Simulation summary

crystal & symmetry & case & functional & remark & result \\
\hline
amorphous Ga-Zn oxide (Ga:Zn = 1:2) & - & O atom (neighbours Ga at 1.87 Å (which has 4 O), Zn at 2.01 Å (4 O), Zn at 2.03 Å (5 O), Zn at 2.36 Å (4 O); 2.66 Å from the defect) at interstitial H (charge 0; as H on metal; nearest metals Zn at 1.6 Å, Zn at 1.7 Å, Ga at 2.6 Å, Zn at 2.7 Å and Zn at 2.9 Å) & r²SCAN & a learned potential made the glass; the structure isn't a minimum in HSE06; this form is never the stable one in HSE06 & ¹⁷O isotropic hyperfine coupling constant -18.4 MHz; ¹⁷O HFC tensor principal value of least magnitude -4.6 MHz; intermediate-magnitude ¹⁷O A-tensor principal component -4.7 MHz; ¹⁷O hyperfine principal value (largest in magnitude) -45.8 MHz \\
beta-Ga$_2$O$_3$ & C2/m, monoclinic & point defect N$_{\mathrm{O}}$, 3-fold O site (bonded to 2 tetrahedral Ga), q = +1, off-site N, without phonon–carrier scattering, defect density 1e20 cm⁻³ & HSE06 (partly with r²SCAN force constants) + T-matrix and Boltzmann transport & the same calculation in r2SCAN missed its lab check on dopants that give free carriers; the defect's scattering is probably a little low; the longest shear waves are probably too slow & mean phonon relaxation rate due to defect scattering at 1 THz 0.16 ns⁻¹ \\
amorphous InGaZnO$_4$ (a-InGaZnO$_4$) & - & O atom (neighbours Ga at 1.81 Å (which has 3 O), Zn at 1.99 Å (4 O), In at 2.16 Å (6 O); 1.86 Å from the defect) at an O vacancy (charge +1; the missing O was bonded to 2 Ga and 1 Zn; nearest metals Ga at 1.7 Å, Ga at 1.8 Å, Zn at 2.0 Å, In at 3.7 Å and Zn at 3.8 Å) & LAK on r²SCAN geometries & a learned potential made the glass; this form is never the stable one in HSE06 & s-channel spin population in the atom's projector augmented-wave sphere 0.012 electrons; l = 1 projected spin population in the atom's PAW augmentation sphere 0.084 electrons \\
NbCl$_4$(NH$_3$)⁻ + Cl dissociation channel of electron attachment to an isolated NbCl$_5$(NH$_3$) molecule & - & - & PBE0-D3(BJ)//ωB97X-D3(BJ) & not checked against measurements & thermodynamic threshold energy at 0 K 0.72 eV \\
amorphous TiO$_2$ film surface with an areal OH density of 4.1/nm² & - & reaction [C4H10O3P]H* + HfCl4 → [C4H10O3P]HfCl3* + HCl at a full inhibitor layer of butylphosphonic acid (bound by BuPO3H2 + OH* → PC4H10O3* + H2O; 3.4 per nm²), less one molecule per cell,, 1.46 nm² periodic slab, gas held at 10 Pa & transition-state theory on optB88-vdW//r²SCAN+rVV10 & not checked against measurements; an unconfirmed saddle; one patch of a glass that a learned potential made; the reference layer relaxed to a lower form; with estimated vibrations & activation energy for reaction out of the adsorbed state from the Arrhenius equation at 250 °C 0.67 eV; log10(k/s⁻¹) from the adsorbed state at 250 °C 6.7; log10 of the back-reaction rate constant in s⁻¹ at 250 °C 11.5; log10 of the reactive uptake coefficient at 250 °C 0.0 \\
ligand-exchange pathway from HfCl$_4$ + SiH(CH$_3$)$_3$ to HfHCl$_3$ + SiCl(CH$_3$)$_3$ in the gas phase & - & - & CCSD(T)//ωB97X-D3(BJ) & not checked against measurements & heat of reaction ΔH at 298 K 87.7 kJ/mol \\
am-SiO$_2$ with a surface OH concentration of 4.1 per nm² & - & adsorbed product of the step O-H* + O-InMe2* → (O)2InMe* + CH4 (earlier: InMe3 binds at O-H and loses Me as CH4), adsorption density 0.69 nm⁻² & r²SCAN on r²SCAN+rVV10 geometries & one small patch, and a learned potential made the glass; the surface is metastable, as it has a lower form; the product may have lower forms & vacuum-level shift upon adsorption (vs. the adsorbate-free surface) -0.47 eV \\
Mn-for-Ir substitution at the Σ5 (310)[001] symmetric tilt grain boundary in IrAl of CsCl type & - & 1 solute atom per 0.85 nm² & r²SCAN & not checked against measurements & lowest segregation energy, referenced to a substitutional site in bulk IrAl (negative values favour segregation) -0.17 eV \\
rock-salt LuS & - & - & TASK & not checked against measurements & ballistic conductance per unit area across the (001) plane 0.743 ×10¹⁵ S/m²; ballistic conductance per unit area across the (110) plane 0.810 ×10¹⁵ S/m²; ballistic conductance per unit area across the (111) plane 0.836 ×10¹⁵ S/m²; orientation-averaged ballistic conductance per unit area 0.799 ×10¹⁵ S/m² \\
indium-doped wurtzite Al$_{0.83}$Sc$_{0.17}$N (16.7% of cation sites) & - & unstressed, disorder represented by a single Al$_{32}$Sc$_8$In$_8$N$_{48}$ quasirandom cell & PBEsol & the same calculation in r2SCAN+rVV10 missed its lab check & electromechanical coupling factor kt² 9.8 % \\
clean Ru(0001) & - & Cl atom (bonded to Si) of intact adsorbed SiCl2, adsorption density 0.99 nm⁻² & r²SCAN on r²SCAN+rVV10 geometries & at best metastable, as a reacted form is lower & atoms-in-molecules (AIM) charge on Cl in the ground state -0.74 e; Bader charge on Cl in the core-hole state, including the charge of the hole -0.07 e; gain in QTAIM electron population of the adsorbate due to the core hole (exaggerates the charge transfer) 0.80 \\
In-Ga-Zn oxide (amorphous, 1:3:2 metal atomic ratio) & - & Ga atom (neighbours O at 1.82, 1.88 and 1.89 Å; nearest metal Zn at 3.05 Å; 1.66 Å from the defect) with the most spin in its sphere at an O vacancy (charge +1; the missing O was bonded to 2 Ga and 1 Zn; nearest metals Ga at 1.7 Å, Zn at 2.9 Å, Ga at 3.0 Å, Ga at 3.1 Å and Ga at 3.3 Å) & LAK on r²SCAN geometries & not checked against measurements; a learned potential made the glass; the isotropic part lacks core polarization; this form is never the stable one in HSE06 & isotropic hyperfine coupling a$_{iso}$ of gallium-69 3050 MHz; ⁶⁹Ga principal hyperfine coupling (smallest in magnitude) 2968 MHz; principal value of A(⁶⁹Ga) with the second-largest magnitude 2970 MHz; principal ⁶⁹Ga hyperfine coupling constant of largest magnitude 3213 MHz \\
NbS & P-6m2 & - & TASK & not checked against measurements & ballistic conductance per unit area across the (0001) plane 1.06 ×10¹⁵ S/m²; ballistic conductance per unit area across the (10$\bar{1}$0) plane 0.811 ×10¹⁵ S/m²; ballistic conductance per unit area across the (11$\bar{2}$0) plane 0.814 ×10¹⁵ S/m²; ballistic conductance per unit area across the (10$\bar{1}$1) plane 0.935 ×10¹⁵ S/m²; orientation-averaged ballistic conductance per unit area 0.906 ×10¹⁵ S/m² \\
added Mo atom in a-Ga$_2$O$_3$ & - & charge state q = +4, electron chemical potential at midgap, average over the cells' most stable sites & DD-PBE0 on r²SCAN geometries & not checked against measurements; a learned potential made the glass & solution energy relative to a free molybdenum atom -8.50 eV \\
(OH + H)/Ge(100)-(2×1) (one pair per dimer, all OH on one side of the row) & - & O atom (in ClMoO2; bonded to Mo; one of 2 alike) of the adsorbed product of the step O-H* + MoO2Cl2 → O-MoO2Cl* + HCl, adsorption density 0.78 nm⁻² & r²SCAN+rVV10 & the product may have lower forms & oxygen–molybdenum bond length 1.69 Å; z − z(top heavy atom of the adsorbate-free surface) 1.3 Å \\
amorphous HfO2 with 6.7 OH per nm² & - & tricarbonyl(trimethylenemethane)ruthenium adsorbed on a full inhibitor layer of trimethoxy(propyl)silane (bound by Si(nPr)(OMe)3 + H* → SiC5H13O2* + CH4O; 2.5 per nm²), 1.19 nm² cell, gas at 10 Pa & transition-state theory on ωB97M-V//r²SCAN+rVV10 & not checked against measurements; one patch of a glass that a learned potential made; with estimated vibrations & log10(equilibrium coverage) of the molecularly adsorbed species at 250 °C, as a fraction of sites and with reactions neglected -8.8 \\
gas-phase dissociative ionization e⁻ + Ga(EtCp) → Ga⁺ + EtCp + 2 e⁻ & - & - & B2GP-PLYP-D3(BJ)//ωB97X-D3(BJ) & not checked against measurements & thermodynamic threshold energy at 0 K 9.61 eV \\
monoclinic HfO2(001) on amorphous SiO2 & - & O vacancy (charge 0; 1.8 Å into the monoclinic HfO2 from the interface; nearest its centre are Hf at 1.9 Å, Hf at 2.1 Å and Hf at 2.2 Å) in a stack & PBEsol on HSE06 geometries & atoms' shifts narrowly missed their lab check; one small model of the interface & initial-state Hf 4f binding energy shift due to the defect, for a single atom 1.9 Å from the defect centre 0.07 eV; initial-state Hf 4f binding energy shift due to the defect, for a single atom 2.1 Å from the defect centre -0.01 eV; initial-state Hf 4f binding energy shift due to the defect, for a single atom 2.2 Å from the defect centre -0.24 eV; defect-induced O 1s core-level binding energy shift (initial-state approximation, single atom at 2.5 Å from the defect centre, lower-valued of 2 groups there) 0.17 eV; change in O 1s binding energy on introducing the defect (initial-state model, single atom, higher in value of 2 kinds of site 2.5 Å from the defect centre) 0.30 eV; defect-induced O 1s core-level binding energy shift (initial-state approximation, single atom at 2.8 Å from the defect centre, lower-valued of 2 groups there) 0.02 eV \\
first intermediate in the aqueous cleavage of the Si-N bond of Si(NH2)2(OH)-NHSiH3 (a cluster model of silicon nitride) by water (helped by NH4⁺) & - & 3 further explicit waters, etchant at 1 mol/L, associative path; at this point: adduct & ωB97M-V/SMD//B3LYP-D4 & - & WBI(Si–N_leaving) 0.76; intrinsic atomic orbital (IAO) charge on the Si center 1.76 e; charge of the departing N atom in the intrinsic atomic orbital basis -1.18 e \\
the gas-phase dissociation ZnHCl → ZnCl + H & - & - & ωB97M-V//ωB97X-D3(BJ) & not checked against measurements & BDE at 0 K 3.43 eV \\
chlorine-terminated Si(001)-2×1 surface & - & reaction GeH2(g) + Cl* → GeH2Cl* (insertion in a surface bond) at a surface Ge atom next to Ge, surface cell area 2.36 nm² & transition-state theory on RPBE//r²SCAN+rVV10 & not checked against measurements; a barrierless path may exist & log10 r (r in s⁻¹ per free site), from the gas phase at 1 Torr and 400 °C -1.1; log10 r (r in s⁻¹ per free site), from the gas phase at 1 Torr and 600 °C -0.5; log10 r (r in s⁻¹ per free site), from the gas phase at 1 Torr and 800 °C 0.0; log10 r (r in s⁻¹ per free site), from the gas phase at 1 Torr and 1000 °C 0.3 \\
gas-phase reaction GaEt3(py) → GaEt3 + pyridine & - & py: pyridine & a collision-limit estimate on PBE0-D3(BJ) & not checked against measurements & log10 of an upper bound on the high-pressure rate constant in s⁻¹ at 200 °C 9.8; log10 of an upper bound on the high-pressure rate constant in s⁻¹ at 300 °C 11.3; log10 of an upper bound on the high-pressure rate constant in s⁻¹ at 400 °C 12.3 \\
O-covered Mo(110) (0.50 ML, threefold sites, 2×1) & - & surface O atom (bonded to 3 Mo, and to Si of the adsorbate; 0.3 Å above the adsorbate-free surface's top heavy atom) beside reacted SiMe3(OMe) (split into C3H9Si (on O) and CH3O (on Mo)), adsorption density 0.89 nm⁻² & r²SCAN ΔSCF on r²SCAN+rVV10 geometries & its lab check passed, but had no case like this; other products may be lower & O 1s binding energy (referenced to the Fermi level, calibrated to one measured line) 531.44 eV \\
Pb-doped m-Hf$_{0.5}$Zr$_{0.5}$O$_2$ (P21/c), 9.38 cat% Pb, with 4.69% compensating O vacancies & - & unstressed, disorder represented by a single Zr$_{15}$Hf$_{14}$Pb$_3$O$_{61}$ quasirandom cell & HSE06 & not checked against measurements & calculated energy band gap (counting any defect levels) 3.87 eV \\
HN(CH$_3$)$_2$ adsorbed on the Rh(111) surface & - & - & rev-vdW-DF2 & - & adsorption-induced change in zero-point energy 0.06 eV; net QTAIM charge on the adsorbate 0.17 e; work-function difference between the surface with and without the adsorbate, one adsorbate per 1.01 nm² -1.13 eV; highest harmonic vibrational frequency of the adsorbate 3299 cm-1 \\
Ta in place of Hf paired with N in place of O at the 180° domain wall on (010) in polar orthorhombic (Pca21) Hf0.5Zr0.5O2 & - & tetragonal pattern maintained, in-register polar layers, cation planes alternating along the c axis, defect charge 0, sites (0, 0, 0) and (0.25, -0.25, 0.25) in nonpolar parent coordinates, O site with CN = 3, DW area per defect 53 Å², DW motion keeping each O in its cation tetrahedron & PBEsol on r²SCAN+rVV10 geometries & not checked against measurements & total barrier to moving the same area of domain wall with no defect present 0.127 eV \\
hexagonal Mg$_2$Ni & P6$_2$22, hexagonal & DFT-r2SCAN optimised crystal structure & HSE06 + Boltzmann transport with a constant mean free path & the same calculation in r2SCAN missed its lab check; the mean Hall coefficient's sign depends on the scattering that is assumed & ordinary R$_H$ at 295 K (H ∥ a, low-field limit, negative if electron-like) -0.391 ×10⁻¹⁰ m³/C; initial slope dρ_H/dB of the ordinary Hall resistivity at 295 K for B ∥ c (negative if electron-like) -0.479 ×10⁻¹⁰ m³/C; ordinary R$_H$ at 295 K (low-field limit, directional average, negative if electron-like) -0.420 ×10⁻¹⁰ m³/C \\
In-Ga-Zn oxide (amorphous, 2:3:1 metal atomic ratio) & - & O atom (bonded to 3 In and 1 Ga at 1.94 to 2.33 Å), sample 2, generated by quenching, no defect introduced & r²SCAN with semicore states & such values missed their lab check; a learned potential made the glass; the sign means little, as η is near 1 & ¹⁷O quadrupolar coupling constant C_Q -2.12 MHz \\
clean (010)-oriented NiSi surface (Pnma convention, b shorter than a and c) & - & O atom (bonded to C; one of 4 alike) of intact adsorbed Mo(CO)6, adsorption density 0.89 nm⁻² & r²SCAN ΔSCF on r²SCAN+rVV10 geometries & not checked against measurements; the thin slab distorts; the surface is metastable, as it has a lower form; at best metastable, as a reacted form is lower; a bond of the surface opens & O 1s binding energy plus the adsorbate-free surface's work function, minus the 1s binding energy of O bonded to C in gaseous hexacarbonylmolybdenum -2.34 eV; initial-state part of the O 1s shift (relative to O bonded to C in gaseous hexacarbonylmolybdenum, after adding the adsorbate-free surface's work function) -0.20 eV; final-state (screening) part of the O 1s shift (relative to O bonded to C in gaseous hexacarbonylmolybdenum, after adding the adsorbate-free surface's work function) -2.14 eV \\
amorphous Si$_3$N$_4$ with 4.3 NH$_2$ and 4.3 NH per 100 Å² of surface & - & reaction [C11H19O2]* + Ru(EtCp)2 → EtCp* + [C11H19O2]Ru(EtCp) (Ru(EtCp)2 = bis(ethylcyclopentadienyl)ruthenium) at a full inhibitor layer of 2,2,6,6-tetramethyl-3,5-heptanedione (enol) (bound by Hthd + NH2* → C11H19O2* + NH3; 1.7 per nm²), less one molecule per cell,, 1.16 nm² periodic slab, gas held at 10 Pa & transition-state theory on HSE06-D3(BJ)//r²SCAN+rVV10 & not checked against measurements; crowded by its periodic images; from a constrained structure, not a true saddle; its edge-sharing tetrahedra may be unusually reactive; one patch of a glass that a learned potential made; the final products' energy is unknown; the reference layer relaxed to a lower form; the slab has a lower form; with estimated vibrations & log10 of the net rate per site in s⁻¹ at 150 °C, ignoring competing reactions -81.2; log10 of the net rate per site in s⁻¹ at 250 °C, ignoring competing reactions -65.9; log10 of the net rate per site in s⁻¹ at 350 °C, ignoring competing reactions -55.6 \\
4H-CSi & - & point defect V$_{\mathrm{C}}$, 4H polytype, charge 0, on the C site with 4 Si at 1.89 Å, atom: C with 4 Si at 1.89 to 1.98 Å, 3.0 Å from the defect & r²SCAN ΔSCF & such values missed their lab check & C 1s binding energy shift with respect to the corresponding site in the pristine bulk 0.25 eV; C 1s core-level binding energy shift relative to the average over C sites in the perfect crystal 0.28 eV; initial-state C 1s binding-energy shift with respect to the corresponding site in the pristine crystal 0.45 eV; core-hole screening component of the carbon 1s XPS chemical shift vs. the same crystallographic site in the defect-free crystal -0.20 eV \\
reaction of the OH⁻ anion with Si(CH$_3$)(OH)$_2$–NHSiH$_3$ (model compound for SiCN) that cleaves the Si–N linkage in water & - & 3 additional explicit H₂O, etchant at 1 mol L⁻¹, associative reaction path & DLPNO-CCSD(T)/CBS//B3LYP-D4 plus ωB97M-V/SMD solvation & this method missed its lab check; the change with temperature is unreliable; ωB97M-V's Si-N barriers are far below those from measured etch rates & log10 of the pseudo-first-order Eyring rate constant per bond in s⁻¹ at 80 °C and 1 mol/L etchant 0.6 \\